## aqueous conversion of [WO2(C2HO4)(C2H2O4)(OH)(H2O)] (distorted octahedral, singlet, ligand bound by 2 carboxyl O, protonated at carboxyl O ×3) to [WO2(C2HO4)2(H2O)] (octahedral, singlet, ligand bound by 3 carboxyl O, protonated at carboxyl O ×2), balanced by liquid water; ligand, in any protonation state: oxalate
ωB97M-V/SMD//B3LYP-D4 with no outer waters results
remark: not checked against measurements
standard Gibbs energy change at 25 °C: -8.5 kJ/mol